Relaxed structures from a DFT study of interstitial O near the interface of amorphous Al2O3 on amorphous InGaZn4O7

They can include metastable forms and reference structures, such as a clean host or a free molecule. Learned potentials proposed many of the starting structures, and made any amorphous part.

A periodic cell (Al104Ga22In22O311Zn88, charge +1, net moment 1 μB), relaxed in HSE06:
547
Lattice="11 11 0 -11 11 0 0 0 25.5228" pbc="T T T"
Zn 3.58 4.382 0.036
Al -7.377 12.342 0.02
Al 3.624 12.345 0.025
Zn 3.574 15.391 0.03
Zn 0.557 1.343 0.156
O -2.435 7.762 0.163
Zn 0.559 12.337 0.16
O -5.476 14.878 0.158
O 5.519 14.886 0.158
O -2.438 18.757 0.167
Al -0.31 4.592 0.316
Zn 2.269 6.949 0.31
Al -0.306 15.585 0.326
Zn -0.477 7.908 0.414
Zn -5.91 8.635 0.357
Zn 5.098 8.635 0.362
Zn 2.247 17.967 0.35
Zn -0.479 18.902 0.407
Ga -4.352 11.497 0.491
Ga 6.647 11.497 0.499
In -3.425 5.831 0.65
O -3.993 9.729 0.561
O 7.006 9.728 0.566
In -3.422 16.825 0.655
O -7.797 8.84 0.763
O 3.205 8.83 0.753
O 2.998 5.612 1.412
O -4.991 7.204 1.409
O 6.016 7.2 1.419
Zn -2.38 13.3 1.398
Zn 8.618 13.302 1.399
O 3 16.609 1.419
O -7.036 12.853 1.68
O 3.964 12.86 1.685
O -0.568 1.555 1.8
O -0.564 12.558 1.807
O -3.235 3.981 2.042
O -3.228 14.983 2.049
O -0.133 4.481 2.097
O 0.855 7.608 2.09
In 7.749 8.449 2.101
In -3.26 8.452 2.098
O -4.123 12.356 2.097
O 6.871 12.362 2.103
O -0.129 15.476 2.11
O 0.874 18.595 2.084
In -5.275 14.186 2.249
In 5.722 14.196 2.25
Zn 4.461 6.522 2.367
Zn 4.466 17.52 2.369
Zn 1.354 5.709 2.538
O -2.356 6.586 2.538
Zn -8.63 8.889 2.594
Zn 2.358 8.892 2.571
Zn 1.369 16.696 2.562
O -2.331 17.588 2.553
Zn -0.312 10.897 2.759
Zn 10.692 10.897 2.758
O -1.472 9.356 2.941
O -1.464 20.35 2.942
O -9.328 10.679 3.024
O 1.674 10.682 3.027
Ga -7.943 11.958 3.03
Ga 3.061 11.961 3.03
Zn 0.323 2.798 3.132
Zn 0.334 13.789 3.145
O 4.858 4.86 3.281
O 4.872 15.87 3.3
Zn -0.521 7.691 3.523
Zn -0.517 18.676 3.509
In -2.088 4.825 3.624
O -7.205 7.908 3.615
O 3.783 7.918 3.6
O -4.046 9.581 3.628
O 6.96 9.595 3.615
In -2.058 15.815 3.626
O 2.168 2.44 3.769
O -6.609 11.013 3.844
O 4.394 11.012 3.845
Zn -4.697 11.639 3.847
O 2.177 13.434 3.793
Zn 6.31 11.652 3.858
O -5.445 13.534 4.345
O 1.942 5.468 4.421
Zn -5.709 8.93 4.433
Zn 5.276 8.964 4.387
O 5.541 13.539 4.355
O 1.955 16.452 4.441
In 3.418 3.859 4.605
Ga -2.365 10.003 4.586
Ga 8.637 9.999 4.587
In 3.44 14.851 4.617
O -0.814 3.403 4.653
O -0.79 14.394 4.677
Zn -5.25 5.708 4.833
O -0.729 11.158 4.764
O 10.267 11.156 4.763
Zn -5.234 16.685 4.793
O 0.924 19.374 4.844
O 0.909 8.398 4.865
O -1.065 6.323 5.004
Zn 2.586 7.315 5.045
O -1.045 17.306 5.019
Zn -9.959 10.325 5.072
Zn 1.054 10.351 5.068
Zn 2.61 18.303 5.069
O -3.43 5.008 5.281
O -3.419 15.997 5.272
O -3.332 11.416 5.357
O 7.663 11.403 5.369
O 6.35 7.352 5.483
O -4.662 7.36 5.553
In 0.355 4.839 5.693
Zn -6.757 11.444 5.734
Zn 4.235 11.446 5.734
In 0.383 15.821 5.732
O -2.094 8.637 5.795
O -2.087 19.626 5.79
Ga -2.887 6.858 5.902
Zn -1.596 12.521 5.934
Zn 9.388 12.514 5.937
Ga -2.878 17.85 5.879
O 4.628 4.628 6.053
O 4.623 15.633 6.079
O -5.91 9.726 6.194
O 5.093 9.722 6.177
O -8.618 11.171 6.187
O 2.375 11.181 6.218
In -4.566 14.206 6.167
In 6.426 14.213 6.182
O 1.744 3.532 6.595
In -0.267 7.961 6.582
In -0.249 18.937 6.562
O 1.777 14.558 6.682
O 3.214 7.714 6.825
O 3.226 18.714 6.848
Zn -4.375 10.791 6.908
Zn 6.613 10.783 6.925
Zn 1.464 1.605 6.975
O -5.644 12.448 7.022
O 5.344 12.439 7.021
Zn 1.489 12.637 7.034
Zn 5.256 8.056 7.097
O -2.823 13.456 7.142
O 8.166 13.451 7.144
Zn -5.711 8.112 7.221
O 0.519 6.147 7.388
O 0.542 17.151 7.411
Zn -8.275 9.568 7.466
Zn 2.737 9.571 7.468
O -0.335 1.445 7.596
O 0.748 9.357 7.643
O -0.325 12.433 7.606
O 0.724 20.396 7.574
O -2.296 6.894 7.728
O -2.3 17.882 7.714
Zn 4.659 5.099 7.938
Zn 4.658 16.109 7.97
Zn 2.247 6.809 8.213
O -4.77 15.035 8.187
O 6.228 15.035 8.188
Zn 2.302 17.777 8.241
Ga 1.882 3.776 8.432
O 5.601 6.753 8.445
Zn -1.332 2.85 8.544
O -5.422 6.751 8.537
O -4.238 9.673 8.469
O 6.774 9.697 8.509
Zn -1.311 13.846 8.544
Ga 1.95 14.813 8.534
Zn -6.791 12.178 8.578
Zn 4.208 12.175 8.577
Zn 0.012 21.812 8.647
Zn 0.024 10.807 8.668
Zn -3.719 5.626 8.832
Zn -4.032 13.343 8.774
Zn 6.973 13.366 8.803
Zn -3.699 16.62 8.791
Zn -0.799 5.726 8.927
O -7.183 10.295 8.923
O 3.832 10.279 8.942
O -8.494 13.09 8.859
O 2.528 13.095 8.904
Zn -0.757 16.715 8.945
O 3.029 5.078 8.983
In -2.686 8.512 9.123
In 8.349 8.516 9.073
O 3.093 16.102 9.116
O -2.229 15.47 9.343
O 0.355 3.998 9.396
O -2.244 4.463 9.353
O 0.369 14.997 9.421
O -1.518 10.119 9.72
O 9.483 10.118 9.717
O 2.399 7.674 9.884
O -5.338 12.428 9.936
O 5.653 12.42 9.939
O 2.382 18.697 9.88
Zn -5.305 10.246 10.103
Zn 5.704 10.324 10.122
O -2.468 13.043 10.075
O 8.536 13.037 10.084
Zn 5.589 7.512 10.19
O -0.561 7.105 10.265
O -9.852 10.928 10.251
O 1.161 10.955 10.281
O -0.545 18.103 10.277
O -3.476 7.104 10.412
Zn -5.486 7.272 10.4
O -3.476 18.126 10.389
In -8.157 9.587 10.69
In 2.821 9.594 10.686
Ga -2.45 11.374 10.831
Ga 8.548 11.368 10.832
Zn 3.113 4.885 10.981
In -8.899 12.644 10.957
In 2.135 12.676 10.999
Ga -2.609 3.673 11.114
Ga 1.071 7.25 11.056
Ga -2.584 14.671 11.082
Ga 1.096 18.244 11.076
O -6.235 8.845 11.244
Zn 3.461 16.102 11.244
O 4.736 5.972 11.32
O 4.764 8.819 11.271
Zn 0.315 4.375 11.367
Zn -0.239 9.963 11.419
O -3.855 10.431 11.405
O 7.143 10.435 11.437
Ga -5.612 13.485 11.402
Ga 5.383 13.481 11.409
O -7.346 14.118 11.444
O -4.405 14.931 11.413
O 6.581 14.896 11.374
Zn 0.386 15.395 11.385
Zn -0.231 20.947 11.401
O 3.677 14.172 11.497
Zn -2.039 6.966 11.732
Zn -2.018 17.989 11.707
O -7.56 11.289 11.828
O 3.487 11.285 11.823
O -1.451 4.937 11.858
O -1.436 15.929 11.86
O 1.663 5.734 12.028
O -6.062 6.145 11.959
O 1.192 8.794 12.035
O 1.202 19.798 12.043
O 0.703 2.647 12.134
O 1.695 16.753 12.07
O -1.22 11.436 12.174
O 9.777 11.408 12.182
O 0.712 13.655 12.158
O 4.977 6.004 12.604
O -1.592 8.662 12.657
O -1.569 19.66 12.657
Zn -4.539 5.303 12.801
O -2.545 2.627 12.898
O -2.563 13.631 12.916
Zn -6.25 7.867 12.986
Zn -3.253 9.604 13.036
Zn -4.18 16.094 12.971
Ga -0.82 1.96 13.122
Zn 4.791 8.12 13.081
Zn 7.818 9.648 13.068
O -5.404 12.636 13.129
O 5.614 12.645 13.149
Ga -0.824 12.979 13.134
Al -6.918 11.535 13.416
Al 4.116 11.541 13.42
O -3.004 6.254 13.622
Zn 0.025 8.576 13.702
O -2.901 17.29 13.677
Zn 0.055 19.595 13.702
Zn -1.338 5.294 13.811
Zn -1.221 16.335 13.804
O 3.046 7.556 13.868
O 3.03 18.544 13.897
Zn 1.556 2.719 14.141
Al 2.047 6.079 14.051
O -4.632 8.374 14.107
O 6.417 8.387 14.145
Ga 7.119 13.418 14.135
Zn -6.677 14.245 14.144
Zn 4.311 14.241 14.116
Al 2.039 17.078 14.062
O 2.739 4.431 14.243
O 0.259 6.675 14.239
Ga -3.884 13.287 14.153
Zn 1.556 13.701 14.16
O 2.738 15.429 14.249
O 4.265 9.976 14.333
O 3.168 12.649 14.287
O -7.832 12.673 14.285
O 0.261 17.694 14.261
O 0.193 1.263 14.428
O -0.448 3.753 14.4
O -6.764 10.004 14.352
O 0.18 12.252 14.431
O -0.437 14.745 14.409
O -4.77 14.977 14.43
O 6.194 15.067 14.356
O -3.788 10.717 14.612
O 7.24 10.7 14.638
O 1.25 9.64 14.835
O 1.264 20.648 14.847
Al -3.428 7.336 14.982
Al -8.125 8.931 14.963
Al 2.857 8.926 14.964
Al -3.396 18.353 15.031
Al -5.198 9.799 15.264
Al 5.833 9.812 15.299
Al -10.608 11.02 15.567
Al 0.372 11.007 15.567
O -1.948 7.824 15.85
O -3.165 12.883 15.818
O 7.814 12.919 15.794
O -1.923 18.841 15.888
O 4.361 5.678 16.028
O 1.858 6.028 15.997
O -1.278 10.412 15.971
O 9.739 10.439 15.976
Al -2.859 11.174 16.022
Al 8.165 11.218 16.014
O 4.346 16.68 16.019
O 1.843 17.015 16.012
Al -0.229 3.782 16.119
Al 0.219 6.714 16.064
Al -0.221 14.787 16.129
Al -5.087 15.769 16.107
Al 5.907 15.791 16.067
Al 0.213 17.728 16.089
Al 2.97 4.436 16.167
O -4.212 6.402 16.22
O -6.419 14.239 16.199
O 4.595 14.235 16.172
Al 2.973 15.43 16.166
O -4.188 17.384 16.235
O 1.5 3.269 16.276
O 1.506 14.258 16.277
O -0.869 5.431 16.6
O -7.797 8.423 16.604
O 3.196 8.43 16.599
O -5.659 11.175 16.574
O 5.342 11.164 16.577
O -0.871 16.433 16.607
O -4.602 8.925 16.696
O 6.405 8.912 16.72
O -3.59 4.188 16.989
Al -1.256 8.956 16.98
O -3.587 15.171 17.022
Al -1.236 19.99 16.995
O 0.35 8.195 17.07
O 0.917 11.543 17.066
O -10.076 11.556 17.07
Al 4.853 12.787 17.137
O 0.36 19.212 17.086
Al -6.152 12.784 17.152
O -1.144 2.896 17.261
O -1.135 13.9 17.27
Al 3.52 6.485 17.419
Al 3.513 17.486 17.413
Al 1.63 2.014 17.549
Al 1.629 12.999 17.547
Al 7.971 13.567 17.544
Al -2.418 5.375 17.559
Al -3.02 13.547 17.552
Al -2.415 16.364 17.575
O 7.755 11.025 17.746
Al -4.577 7.463 17.785
Al 6.434 7.459 17.808
Al 1.936 8.658 17.842
O -3.254 11.005 17.757
Al 1.949 19.66 17.847
O 3.07 4.732 17.948
O 3.077 15.725 17.946
Al -4.909 10.25 17.991
Al 6.107 10.252 18.004
O -7.709 12.538 17.968
O 3.296 12.531 17.954
O -4.818 13.345 18.228
O 6.181 13.355 18.217
O -5.97 6.558 18.433
O 5.035 6.558 18.443
O -3.208 6.61 18.557
O 2.433 7.201 18.63
O -3.205 17.599 18.576
O 2.429 18.197 18.633
O -1.5 9.432 18.674
O -1.501 20.448 18.688
O 2.23 10.04 18.848
O 1.101 2.949 18.943
O -8.773 10.042 18.854
O 1.107 13.938 18.942
Al -0.792 3.085 19.116
O -1.82 4.588 19.111
O -5.026 8.819 19.07
O 5.99 8.821 19.087
O -2.193 12.9 19.101
O 8.798 12.915 19.102
Al -0.786 14.077 19.12
O -1.811 15.583 19.128
O -5.901 11.14 19.333
Al -2.047 11.139 19.251
O 5.107 11.142 19.334
Al 8.955 11.155 19.256
Al -7.663 11.343 19.27
Al 3.344 11.341 19.262
Al 2.518 4.189 19.504
Al 2.519 15.185 19.5
Al -5.248 14.105 19.739
Al 5.749 14.107 19.733
O -4.541 4.702 20.057
O 1.143 5.301 20.074
Al -5.806 5.938 20.076
Al 5.198 5.935 20.087
O 0.742 8.414 20.149
Al -0.984 8.51 20.07
O -7.045 14.113 20.118
O 3.954 14.109 20.113
O -4.539 15.699 20.069
O 1.144 16.294 20.075
Al -0.986 19.514 20.078
Al -2.82 5.639 20.153
Al -2.813 16.633 20.166
O 0.739 19.416 20.159
Al 2.036 6.961 20.335
O -0.316 11.253 20.267
O 10.682 11.263 20.272
Al 2.034 17.959 20.338
Al 1.19 10.148 20.426
Al -9.813 10.15 20.433
O -1.668 7.008 20.466
O -1.667 18.01 20.476
O 3.577 5.581 20.641
Al -5.954 8.644 20.568
Al 5.051 8.644 20.576
O -3.236 10.805 20.562
O 7.766 10.813 20.564
O 3.578 16.578 20.639
O -8.548 11.425 20.801
O 2.456 11.423 20.794
Al -4.883 11.347 20.872
Al 6.118 11.352 20.88
O -0.465 3.037 20.953
O -7.679 8.332 20.978
O 3.323 8.335 20.976
O -0.458 14.027 20.954
O -5.139 7.161 21.186
O 5.861 7.159 21.196
O -5.085 13.071 21.159
O 5.915 13.076 21.156
Al 0.573 4.371 21.424
Al 0.577 15.363 21.425
O -1.468 9.194 21.648
Al -0.247 1.436 21.675
O -5.698 9.987 21.657
O 5.303 9.989 21.661
Al -0.245 12.424 21.673
O -1.469 20.196 21.657
Al -6.731 13.631 21.855
Al 4.265 13.634 21.851
O 2.188 3.771 22.043
O -2.628 5.558 22.021
O 2.194 14.762 22.042
O -2.622 16.555 22.031
O 1.842 6.641 22.136
O 1.842 17.638 22.138
Al -1.97 7.303 22.188
Al -2.586 10.488 22.228
Al 8.417 10.494 22.232
Al -1.967 18.3 22.198
O -10.047 10.082 22.367
O 0.956 10.08 22.36
Al 3.288 5.338 22.508
O -1.757 12.128 22.524
O 9.243 12.134 22.53
Al 3.29 16.335 22.506
Al -8.646 11.323 22.588
Al 2.357 11.323 22.582
Al -8.014 8.066 22.744
Al 2.985 8.07 22.74
O -7.035 12.15 22.778
O 3.967 12.151 22.775
O -6.282 15.082 22.822
O 4.718 15.082 22.82
O 1.074 1.623 22.937
O 1.075 12.617 22.938
O -0.214 4.83 22.957
O -3.364 7.942 23.001
O 7.637 7.936 23.011
O -4.157 11.323 22.985
O 6.842 11.328 22.984
O -0.208 15.819 22.96
Al -5.019 7.218 23.076
Al 5.98 7.218 23.084
O -6.781 6.825 23.159
O 4.216 6.829 23.165
Al -2.044 4.593 23.334
O -0.563 7.499 23.269
Al -2.036 15.585 23.34
O -0.558 18.496 23.276
Al -0.379 9.313 23.365
Al -5.928 10.561 23.38
Al 5.072 10.565 23.383
O -3.436 14.383 23.396
O 7.56 14.387 23.395
Al -0.38 20.312 23.368
O -7.736 9.844 23.479
O 3.264 9.848 23.48
Al -3.098 12.662 23.538
Al 7.9 12.667 23.541
Al 0.816 6.361 23.64
Al 0.825 17.357 23.647
Al 1.651 3.273 23.765
Al 1.652 14.27 23.766
O -2.031 9.949 23.892
O 8.967 9.95 23.897
Al -4.95 15.218 23.998
Al 6.047 15.221 23.998
O 2.285 5.098 24.087
O -5.241 8.867 24.08
O 5.76 8.869 24.083
O 2.285 16.092 24.083
O -4.457 5.882 24.208
O 1.934 7.878 24.2
O -4.462 16.88 24.216
O 1.943 18.869 24.211
Al -3.296 8.891 24.545
Al 7.704 8.891 24.549
O -7.987 13.736 24.759
O 3.014 13.735 24.76
Al -8.878 9.569 24.991
Al 2.122 9.572 24.989
O 0.391 3.171 25.079
O -1.922 4.75 25.113
O 0.302 9.546 25.076
O -5.948 11.406 25.074
O 5.053 11.408 25.078
O 0.394 14.166 25.085
O -1.919 15.743 25.12
O 0.302 20.537 25.079
O -2.985 12.474 25.26
O 8.009 12.476 25.263
O 0.353 6.159 25.411
O 0.351 17.151 25.414
O -8.823 11.319 25.485
O 2.182 11.316 25.501
